First-principles data

hybrid DFT (HSE06) gives tetragonal FeTi₄ (I4/m) ((001)-plane biaxial strain: +1.6%) a volume of 15.7 Å³ per atom.